Ga2AlAs3 [No. 36], Cmc21 chemical order, 56% hetero-pairs; MACE-MPA-0 (machine-learned potential); energy difference ΔE with respect to the Cmc21 arrangement having 33% dissimilar-atom pairs: -0.539 meV atom⁻¹